DFT results

CoAl6Ge2(10-10) (P-62m, No. 189), 5.7-Å-thick slab by HISS => DOS within ~0.2 eV of E_F 0.266 states/eV per atom
L12 Ni3Fe(3 1 1) (Pm-3m, No. 221), 6.3-Å-thick slab by PBEsol => DOS within ~0.2 eV of E_F 1.056 states/eV per atom, spin polarisation in the vicinity of the Fermi level -66.22 %, largest atomic spin magnetic moment 3.034 μB
SrScP, (100) thin film, film thickness ~10 Å, plane indexed on the ordered lattice, Y replacing the outermost Sc atoms by optB88-vdW => DOS within ~0.2 eV of E_F 0.844 states/eV per atom
IrRh3 (Pm-3m), (111) surface, 10.9 Å film by LDA => DOS within ~0.2 eV of E_F 1.486 states/eV per atom
SrAu2AgGe(0 1 0) (Imm2, No. 44), 9.0-Å-thick slab by PBEsol => DOS within ~0.2 eV of E_F 0.432 states/eV per atom
TaV5C4 (C2/m) by r2SCAN+SOC => DOS within ~0.2 eV of E_F 0.547 states/eV per atom
Sc3IrRh2Sn3 (P-62m), (10-10) surface, 19.2 Å film by HSE06 => DOS within ~0.2 eV of E_F 0.524 states/eV per atom
VIrGa, (10-10) film, about 12 Å thick (on the ordered crystal's own axes) by PBEsol => DOS within ~0.2 eV of E_F 0.856 states/eV per atom
IrCoCuAl (F-43m), (110) surface, 8.2 Å film by vdW-DF => DOS within ~0.2 eV of E_F 1.058 states/eV per atom, spin polarisation in the vicinity of the Fermi level -59.21 %, largest atomic spin magnetic moment 1.568 μB
Y3Rh2In (P4/mmm, No. 123) by PBEsol => DOS within ~0.2 eV of E_F 0.567 states/eV per atom
Cu3Si(0001) (P63/mmc, No. 194), 8.1-Å-thick slab by HSEsol => DOS within ~0.2 eV of E_F 0.196 states/eV per atom
NiAu2Zn, (110) thin film, about 8 Å thick, with copper in place of the outermost gold by PBEsol => DOS within ~0.2 eV of E_F 0.610 states/eV per atom
YNi2CuGa4(11-20) (R-3m, No. 166), 6.1-Å-thick slab by HSE06 => DOS within ~0.2 eV of E_F 0.308 states/eV per atom
Nb (Fd-3m), (111) surface, 6.6 Å film by vdW-DF2 => DOS within ~0.2 eV of E_F 1.040 states/eV per atom
Nb4Mo (I4/m, No. 87) by mBEEF => DOS within ~0.2 eV of E_F 1.141 states/eV per atom
La2Pt3NiIn2 (P3m1, No. 156) by HSE06 => DOS within ~0.2 eV of E_F 0.411 states/eV per atom
Hf5N4 (I4/m), (001) surface, 9.1 Å film by r2SCAN => DOS within ~0.2 eV of E_F 0.392 states/eV per atom
AuZn5 (P21/m), (010) surface, 16.0 Å film by AM05 => DOS within ~0.2 eV of E_F 0.288 states/eV per atom
RuB(0 1 0) (Immm, No. 71), 4.9-Å-thick slab by r2SCAN => DOS within ~0.2 eV of E_F 0.701 states/eV per atom
PdNiAuIn2 (P3m1), (11-20) surface, 8.7 Å film by HISS (remark: doubtful) => DOS within ~0.2 eV of E_F 0.360 states/eV per atom
CaAu2Zn5(0 1 0) (Immm, No. 71), 11.1-Å-thick slab by PBEsol => DOS within ~0.2 eV of E_F 0.375 states/eV per atom
ordered YTe0.5Se0.5 (P63/mmc, No. 194) by PBEsol => DOS within ~0.2 eV of E_F 0.306 states/eV per atom
CoSn8(10-10) (P-62m, No. 189), 6.9-Å-thick slab by PBEsol (remark: doubtful) => DOS within ~0.2 eV of E_F 0.537 states/eV per atom
YPd2Si2, (100) thin film, about 8 Å thick, with gold in place of the outermost palladium by HSEsol (remark: doubtful) => DOS within ~0.2 eV of E_F 0.375 states/eV per atom